Calculated properties

Q: What does r2SCAN-D4/SMD//B3LYP-D4 give for Si(CH3)(NH2)2–NHSiH3 + H3O⁺(aq) (Si–N acid hydrolysis, SiCN cluster model) (3 additional explicit water molecules, 1 M etchant, associative mechanism) (remark: this method missed its lab check; the change with temperature is unreliable; probably overstates the barrier, as another protonated group would leave first; ωB97M-V's Si-N barriers are far below those from measured etch rates)?
A: The log10 of the Eyring rate per bond in s⁻¹ (80 °C, 1 mol/L of etchant) is 3.6 and the log10 of the Eyring rate per bond in s⁻¹ (160 °C, 1 mol/L of etchant) is 5.1.

Q: What does LC-ωPBE-D3(BJ)/SMD//B3LYP-D4 give for the aqueous oxidation of the Si-Si bond of SiH(OH)-SiH2 in the ring SiH(OH)(SiH2)3 (a cluster model of amorphous silicon) by HO2⁻ (3 further explicit waters, etchant at 1 mol/L, multistep oxidation) (remark: this method missed its lab check; the change with temperature is unreliable)?
A: The log10 of the Eyring rate per bond in s⁻¹ (80 °C, 1 mol/L of etchant) is 8.5.

Q: What does LC-ωPBE-D3(BJ)/SMD//B3LYP-D4 give for the aqueous etch step in which HF breaks the Si-O bond in borosilicate glass modeled as the cluster Si(OH)3-OB(OH)3⁻ (3 additional explicit water molecules, 1 M etchant, associative mechanism) (remark: this method missed its lab check; the change with temperature is unreliable)?
A: The log10 of the Eyring rate per bond in s⁻¹ (80 °C, 1 mol/L of etchant) is 2.2.

Q: What does ωB97M-V/C-PCM//B3LYP-D4 give for the aqueous oxidation of the Ge-Sn bond of GeF3-SnH3 (a cluster model of GeSn) by peracetic acid (3 further explicit waters, etchant at 1 mol/L, multistep oxidation) (remark: this method missed its lab check; the change with temperature is unreliable)?
A: The log10 of the Eyring rate per bond in s⁻¹ (80 °C, 1 mol/L of etchant) is 1.4.

Task: estimate the r2SCAN-D4/SMD//B3LYP-D4 result for water-induced rupture of the Si–Si bond in the model SiGe cluster SiH(GeH3)(SiH3)-SiH3 in aqueous medium (3 additional explicit water molecules, pure water, direct pathway without an adduct) (remark: this method missed its lab check; the change with temperature is unreliable).
Answer: log10 of the Eyring rate per bond in s⁻¹ (80 °C, in pure water) -8.8 and log10 of the Eyring rate per bond in s⁻¹ (160 °C, in pure water) -6.3

Task: estimate the ωB97M-V/C-PCM//B3LYP-D4 result for the cleavage by aqueous HCl of the Zr–N bond in a Zr(OH)3-NHZr(OH)3 cluster modeling the oxidized surface of zirconium nitride (microsolvated by 3 additional H2O, c(preassociated etchant) = 1 mol/L, entering ligand first adds to the metal center) (remark: this method missed its lab check; the change with temperature is unreliable; rough, as its top isn't a saddle; the metal has fewer neighbors than in many solids, so may react far more easily than its film; the metal may hold too few waters; ωB97M-V's barriers on metals are below measured ones; forms with a further bridge, which can be much lower, were left out).
Answer: log10 of the Eyring rate per bond in s⁻¹ (80 °C, 1 mol/L of preassociated etchant) 0.2

Q: What does ωB97M-V/C-PCM//B3LYP-D4 give for Al silicate Al-O bond cleavage by HCl (Al(OH)2(H2O)-OSi(OH)3 cluster, water as solvent) (microsolvated by 3 additional H2O, c(preassociated etchant) = 1 mol/L, entering ligand first adds to the metal center) (remark: this method missed its lab check; the change with temperature is unreliable; the metal has fewer neighbors than in many solids, so may react far more easily than its film; the metal may hold too few waters; ωB97M-V's barriers on metals are below measured ones; forms with a further bridge, which can be much lower, were left out)?
A: The log10 of the Eyring rate per bond in s⁻¹ (80 °C, 1 mol/L of preassociated etchant) is 6.6.

Task: estimate the ωB97M-V/C-PCM//B3LYP-D4 result for the aqueous cleavage of the Ga-P bond of Ga(OH)2(H2O)-PH2 (a cluster model of GaP) by water (4 further explicit waters, in pure water, hydrolysis) (remark: this method missed its lab check; the change with temperature is unreliable; the metal has fewer neighbors than in many solids, so may react far more easily than its film; the metal may hold too few waters; ωB97M-V's barriers on metals are below measured ones).
Answer: log10 of the Eyring rate per bond in s⁻¹ (80 °C, in pure water) 1.3 and log10 of the Eyring rate per bond in s⁻¹ (160 °C, in pure water) 2.4

Q: What does DLPNO-CCSD(T)/CBS//B3LYP-D4 plus ωB97M-V/SMD solvation give for the aqueous-phase reaction of the [B(OH)2F-F]⁻ anion with water to break the B-F bond (3 further explicit waters, in pure water, dissociative path) (remark: this method missed its lab check; the change with temperature is unreliable)?
A: The log10 of the Eyring rate per bond in s⁻¹ (80 °C, in pure water) is 2.0 and the log10 of the Eyring rate per bond in s⁻¹ (160 °C, in pure water) is 2.6.

Q: What does PBE0-D3(BJ)/SMD//B3LYP-D4 give for aqueous silicon–hydrogen bond oxidation in the Si(GeH3)F2–H cluster model of SiGe with H2O2 as the oxidant (microsolvated by 3 additional H2O, c(etchant) = 1 mol/L, oxidation in multiple steps) (remark: this method missed its lab check; the change with temperature is unreliable)?
A: The log10 of the Eyring rate per bond in s⁻¹ (80 °C, 1 mol/L of etchant) is 0.8.

Task: estimate the ωB97M-V/C-PCM//B3LYP-D4 result for the attack of aqueous H3PO4 that severs the Zn–O bond of Zn(OH)(H2O)2–OSn(OH)3 (a molecular model of indium, gallium, zinc or tin oxides such as IGZO or ITO) (pathway with the entering group first bound to the metal, at 1 M etchant with 3 more explicit waters) (remark: this method missed its lab check; the change with temperature is unreliable; the metal has fewer neighbors than in many solids, so may react far more easily than its film; the metal may hold too few waters; ωB97M-V's barriers on metals are below measured ones; forms with a further bridge, which can be much lower, were left out).
Answer: log10 of the Eyring rate per bond in s⁻¹ (80 °C, 1 mol/L of etchant) 9.8 and log10 of the Eyring rate per bond in s⁻¹ (160 °C, 1 mol/L of etchant) 10.4

Task: estimate the r2SCAN-D4/SMD//B3LYP-D4 result for the aqueous cleavage of the Si-Ge bond of SiH2(GeH3)-GeH3 (a cluster model of SiGe) by HF (3 further explicit waters, etchant at 1 mol/L, associative path) (remark: this method missed its lab check; the change with temperature is unreliable; ωB97M-V's barriers for Ge and SiGe are far above those from measured etch rates).
Answer: log10 of the Eyring rate per bond in s⁻¹ (80 °C, 1 mol/L of etchant) -1.8

Q: What does r2SCAN-D4/SMD//B3LYP-D4 give for Si-H bond cleavage in SiH(GeH3)2-H (a cluster model of SiGe) by F⁻ in aqueous solution (3 additional explicit water molecules, 1 M etchant, associative mechanism) (remark: this method missed its lab check; the change with temperature is unreliable)?
A: The log10 of the Eyring rate per bond in s⁻¹ (80 °C, 1 mol/L of etchant) is -4.1.

Task: estimate the PBE0-D3(BJ)/SMD//B3LYP-D4 result for the aqueous oxidation of the Ge-Sn bond of GeH3-SnH3 (a cluster model of GeSn) by HO2⁻ (3 further explicit waters, etchant at 1 mol/L, one-step oxidation) (remark: this method missed its lab check; the change with temperature is unreliable).
Answer: log10 of the Eyring rate per bond in s⁻¹ (80 °C, 1 mol/L of etchant) -2.8

Task: estimate the PBE0-D3(BJ)/SMD//B3LYP-D4 result for the aqueous cleavage of the Si-O bond of Si(OSiH3)3-OSiH3 (a cluster model of SiO2) by HF (3 further explicit waters, etchant at 1 mol/L, associative path) (remark: this method missed its lab check; the change with temperature is unreliable).
Answer: log10 of the Eyring rate per bond in s⁻¹ (80 °C, 1 mol/L of etchant) 0.4

Task: estimate the PBE0-D3(BJ)/SMD//B3LYP-D4 result for the aqueous cleavage of the Si-O bond of Si(OH)-O at a bridgehead of the cage Si(OSiH2O)3SiH (a cluster model of SiO2) by HF (3 further explicit waters, etchant at 1 mol/L, associative path) (remark: this method missed its lab check; the change with temperature is unreliable).
Answer: log10 of the Eyring rate per bond in s⁻¹ (80 °C, 1 mol/L of etchant) 2.1

Q: What does ωB97M-V/C-PCM//B3LYP-D4 give for the aqueous cleavage of the Ga-O bond of Ga(OH)2(H2O)-OZn(OH)(H2O)2 (a cluster model of an oxide of In, Ga, Zn or Sn, such as IGZO or ITO) by water (3 further explicit waters, in pure water, hydrolysis) (remark: this method missed its lab check; the change with temperature is unreliable; the metal has fewer neighbors than in many solids, so may react far more easily than its film; the metal may hold too few waters; ωB97M-V's barriers on metals are below measured ones; forms with a further bridge, which can be much lower, were left out)?
A: The log10 of the Eyring rate per bond in s⁻¹ (80 °C, in pure water) is 4.9 and the log10 of the Eyring rate per bond in s⁻¹ (160 °C, in pure water) is 4.8.

Task: estimate the ωB97M-V/C-PCM//B3LYP-D4 result for the aqueous cleavage of the Hf-O bond of Hf(OH)3-OY(OH)2(H2O) (a cluster model of doped or mixed HfO2) by HF (pathway with the entering group first bound to the metal, at 1 M etchant with 3 more explicit waters) (remark: this method missed its lab check; the change with temperature is unreliable; the metal has fewer neighbors than in many solids, so may react far more easily than its film; the metal may hold too few waters; ωB97M-V's barriers on metals are below measured ones; forms with a further bridge, which can be much lower, were left out).
Answer: log10 of the Eyring rate per bond in s⁻¹ (80 °C, 1 mol/L of etchant) 2.6

Task: estimate the r2SCAN-D4/SMD//B3LYP-D4 result for the aqueous cleavage of the Ga-N bond of [Ga(OH)3-NH2]⁻ (a cluster model of GaN in an alkali) by acid hydrolysis with H3O⁺ (hydrolytic pathway, 1 M etchant, 3 added explicit waters) (remark: this method missed its lab check; the change with temperature is unreliable; the metal has fewer neighbors than in many solids, so may react far more easily than its film; the metal may hold too few waters; ωB97M-V's barriers on metals are below measured ones).
Answer: log10 of the Eyring rate per bond in s⁻¹ (80 °C, 1 mol/L of etchant) 7.4 and log10 of the Eyring rate per bond in s⁻¹ (160 °C, 1 mol/L of etchant) 8.5

Task: estimate the PBE0-D3(BJ)/SMD//B3LYP-D4 result for the aqueous oxidation of the Ge-Ge bond of Ge(SiH3)2(OH)-GeH3 (a cluster model of SiGe) by peracetic acid (single-step oxidation in 1 M etchant, 3 extra water molecules treated explicitly) (remark: this method missed its lab check; the change with temperature is unreliable; B3LYP-D4 and ωB97M-V disagree, so the saddle may be misplaced; ωB97M-V's barriers for Ge and SiGe are far above those from measured etch rates).
Answer: log10 of the Eyring rate per bond in s⁻¹ (80 °C, 1 mol/L of etchant) -5.8

Task: estimate the PBE0-D3(BJ)/SMD//B3LYP-D4 result for aqueous Si–N bond cleavage in Si(NH2)2F-NHSiH3 (Si3N4 cluster model) by H2O with the assistance of NH3 (3 additional explicit water molecules, 1 M etchant, associative mechanism) (remark: this method missed its lab check; the change with temperature is unreliable; probably overstates the barrier, as another protonated group would leave first; another path, with a much lower barrier, may be taken instead; ωB97M-V's Si-N barriers are far below those from measured etch rates).
Answer: log10 of the Eyring rate per bond in s⁻¹ (80 °C, 1 mol/L of etchant) 4.3

Task: estimate the LC-ωPBE-D3(BJ)/SMD//B3LYP-D4 result for the aqueous oxidation of the Ge-Ge bond of GeH2(OH)-GeH3 (a cluster model of germanium) by peracetic acid (3 further explicit waters, etchant at 1 mol/L, multistep oxidation) (remark: this method missed its lab check; the change with temperature is unreliable; B3LYP-D4 and ωB97M-V disagree, so the saddle may be misplaced; ωB97M-V's barriers for Ge and SiGe are far above those from measured etch rates).
Answer: log10 of the Eyring rate per bond in s⁻¹ (80 °C, 1 mol/L of etchant) -8.5

Q: What does PBE0-D3(BJ)/SMD//B3LYP-D4 give for the aqueous oxidation of the Si-H bond of Si(SiH3)(PH2)(OH)-H (a cluster model of silicon with phosphorus) by peracetic acid (microsolvated by 3 additional H2O, c(etchant) = 1 mol/L, oxidation in multiple steps) (remark: this method missed its lab check; the change with temperature is unreliable)?
A: The log10 of the Eyring rate per bond in s⁻¹ (80 °C, 1 mol/L of etchant) is -2.7.

Task: estimate the ωB97M-V/C-PCM//B3LYP-D4 result for the wet-etch reaction in which aqueous OH⁻ breaks the Si-Si bond of silicon modeled as a SiH(SiH3)(OH)-SiH3 cluster (3 additional explicit water molecules, 1 M etchant, associative mechanism) (remark: this method missed its lab check; the change with temperature is unreliable).
Answer: log10 of the Eyring rate per bond in s⁻¹ (80 °C, 1 mol/L of etchant) 5.2